DFT results

Compound; Method; Remark; Additional thickness [Å]; Excess energy per cation over the crystalline oxide [eV]
a-SiO₂/(Al,P)Ox/a-HfO₂ (Al:P = 50:50 in the interlayer); r²SCAN; a learned potential made the glass; 2.97; -0.285